Calculated properties

The (0001) surface of TlLuSe2 (space group R-3m) (ending in half a plane of Tl over Se) was studied in r2SCAN+rVV10, where its surface energy σ equals 0.34 J/m².
the Sr$_{2}$GdRuO$_{6}$ (10-1) surface (space group No. 14) (outermost layer O, subsurface O and O) was studied in r²SCAN, where its local magnetic moment of the topmost Ru atoms equals 1.37 Bohr magnetons and its local magnetic moment of the topmost Gd atoms equals 6.73 Bohr magnetons.
the Cu$_{2}$ZnO$_{4}$ (111) surface (space group No. 227) (outermost layer Zn, subsurface 3 O, from the bulk band edges) was studied in r²SCAN, where its electron affinity (EA) equals 6.92 eV.
Within r²SCAN, the SrPdGe$_{3}$ (101) surface (space group No. 107) (outermost layer Sr, subsurface Ge) is found to have a vacuum work function of 2.35 eV.
Within r2SCAN+rVV10, a self-trapped hole polaron in 3R-MoSe$_{2}$ (remark: no self-trapped carrier was found) is found to have a self-trapping energy of 0.00 eV.
Within r2SCAN+rVV10, a dilute Hf solute in SrMnBi2 (space group I4/mmm) (remark: it replaces Mn; with a chemical potential of -0.19 eV for the replaced atom) is found to have a heat of solution with respect to the pure elemental solute of 0.48 eV.
Interstitial Sn in SnS2 (space group R-3m) was studied in DD-RSH-CAM, where its (4+/2+) charge transition level above the VBM equals 1.69 eV and its (4+/2+) charge transition level below the CBM equals 0.96 eV.
The (010) surface of BaAu2SiSe4 (space group I222) (ending in 2 Se over BaAu2Si) was studied in r2SCAN+rVV10, where its surface relaxation Δz of the outer Se atoms (relative to the slab center, outward positive) equals 0.08 Å.
Within r²SCAN, a Ca dopant on a Zr site complexed with an Y dopant on a Zr site in monoclinic ZrO$_{2}$ (space group No. 14) (remark: the host may rearrange around Ca_Zr–Y_Zr(-1)) is found to have a metastable (1−/2−) charge transition level above the VBM of 1.22 eV.
Within r2SCAN with HSE06 band edges, the S vacancy in zinc blende ZnS is found to have a (2+/0) charge transition level above the VBM of 1.65 eV, a (2+/0) charge transition level below the CBM of 1.72 eV, a (0/1−) charge transition level above the VBM of 2.92 eV, a (0/1−) charge transition level below the CBM of 0.45 eV, a (1−/2−) charge transition level above the VBM of 3.04 eV and a (1−/2−) charge transition level below the CBM of 0.33 eV.
the GaAlP$_{2}$ (100) surface (space group No. 115) (outermost layer GaP, subsurface AlP, from the bulk band edges) was studied in r²SCAN, where its ionization potential (IP) equals 5.80 eV.
Within r2SCAN with HSE06 band edges, H at an interstitial site in CuMgVO$_{4}$ (space group No. 63) is found to have a (1+/0) charge transition level above the VBM of 1.42 eV and a (1+/0) charge transition level below the CBM of 1.21 eV.
A F dopant on an O site in MoO$_{3}$ (space group No. 33) (site 4a at 0.25 0.27 0.04) was studied in r2SCAN with HSE06 band edges (remark: further charges may be stable), where its number of unpaired spins in charge state +1 equals 0.00 and its number of unpaired spins in charge state 0 equals 1.
Within r2SCAN+U, the MnVSbO$_{6}$ (001) surface (space group No. 60) (outermost layer O, subsurface O and O) is found to have a surface energy σ of 1.51 J/m².
Within r2SCAN+rVV10 with HSE06 band edges, a Li dopant on a Mg site in struvite (NH$_{4}$MgPO$_{4}$·6H$_{2}$O) (remark: further charges may be stable) is found to have a number of unpaired spins in charge state 0 of 1 and a number of unpaired spins in charge state -1 of 0.00.
the Ba$_{2}$FeO$_{4}$ (001) surface (space group No. 14) (outermost layer Ba, subsurface O, from the bulk band edges) was studied in r2SCAN+U, where its electron affinity (EA) equals 2.48 eV.